Computed values

CrB-type HfAl by r2SCAN, from the optical spectrum → free-carrier plasma energy 4.82 eV
Sc6CoSb2 (space group P-62m, No. 189) by r2SCAN+rVV10, from the optical spectrum → free-carrier plasma energy 2.01 eV
NbSi (space group Cmcm) by r2SCAN, from the optical spectrum → free-carrier plasma energy 5.50 eV
Sc4GaS3 (space group I4/mmm, No. 139) by r2SCAN, from the optical spectrum → free-carrier plasma energy 3.38 eV